Simulation summary

1. monoclinic AgPb2Br5 (space group C2/c, #15): M06-SX calculated band gap 3.4 eV